ωB97M-V//r²SCAN+rVV10 with a CCSD(T) cluster correction predicts that the reaction SiH4(g) + H* → SiH3* + H2(g) (exchange with a surface group; the molecule's Si atom gives one of its own H atoms to the leaving group, and takes the surface's) at a surface Si atom on hydrogen-covered silicon (001)-2×1 surface with a single subsurface carbon atom immediately under the reacting site (surface supercell of 2.36 nm²) (remark: not checked against measurements) has an adsorption energy of the reactant before it reacts (negative values mean binding) of -0.27 eV, an energy of reaction between isolated reactants and isolated products of -0.10 eV, a reaction energy from separated reactants to adsorbed products, before desorption of -0.16 eV and a desorption energy of the gaseous product of 0.06 eV.
HSE gives interstitial Ta in zinc-blende GaP in F-43m (remark: a lower state may be missing; this method missed its lab check on levels) a ZPL (e⁻ capture at q = +2) of 1.25 eV, a reorganization energy for electron capture by the q = +2 defect of 0.18 eV, an avg. phonon energy (e⁻ capture at q = +2) of 29 meV, a lower limit on the Huang–Rhys factor for electron capture by a center of charge +2 of 6.1, a classical barrier for nonradiative electron capture in the +2 charge state of 1.65 eV and a peak emission energy Eem for electron capture at charge +2 (if radiative) of 1.07 eV.